First-principles data

[r2SCAN with HSE06 band edges] YAgMgF6 (space group P42nm), interstitial H, in the growth that favours it most: E_f(q = +1, E_F = E_VBM) = -0.31 eV, E_f(q = 0, E_F = E_VBM) = 2.98 eV, E_f(q = -1, E_F = E_VBM) = 5.20 eV
[DFT (r2SCAN)] Sc2ZrN3 (space group Immm, no. 71), (103) facet, top layer Sc2ZrN3, then Sc2ZrN3: surface relaxation Δz of the outer Sc atoms (relative to the slab center, outward positive) = -0.09 angstrom, surface relaxation Δz of the outer N atoms (relative to the slab center, outward positive) = -0.02 angstrom, surface relaxation Δz of the outer Zr atoms (relative to the slab center, outward positive) = -0.10 angstrom
[DFT (r2SCAN)] Ba6Fe8S15 (space group I4/m, no. 87), (100) facet, top layer S, then a half-occupied layer of Ba, 2 S and 2 Fe: surface relaxation Δz of the outer S atoms (relative to the slab center, outward positive) = 0.01 angstrom
[hybrid DFT (HSE06)] orthorhombic LaGaO3 (space group Pnma, no. 62), (100) facet, top layer O, then LaGaO, from the bulk band edges: E_vac − E_CBM = 1.90 eV
[r2SCAN+rVV10] Y3GaS (space group Cmcm, no. 63), (001) facet, top layer YGa, then Y and, on the other side, top layer Y, then S: averaged surface energy E_surf = 1.26 J m⁻², half the trace of the mean surface stress tensor (tensile positive) = 0.7 N/m
[DFT (r2SCAN)] Ir5Sn7 (space group I4mm, no. 107), (101) facet, top layer 2 Sn, then Ir: vacuum work function = 4.49 eV
[r2SCAN with HSE06 band edges] NbO(AsO4) (space group P4/n, no. 85), O vacancy (V_O), site 2c at 0.25 0.25 0.73 (remark: further charges may be stable): (2+/+) level relative to the valence band maximum = 3.90 eV, (2+/+) level's depth below the conduction band minimum = 0.94 eV
[r2SCAN with HSE06 band edges] HgZnS2 (space group Cm), S vacancy, site 2a at 0.44 0 0.78, in the growth that favours it most: E_f(q = +2, E_F = E_VBM) = -0.39 eV, E_f(q = 0, E_F = E_VBM) = 1.16 eV, E_f(q = -1, E_F = E_VBM) = 3.23 eV, E_f(q = -2, E_F = E_VBM) = 4.60 eV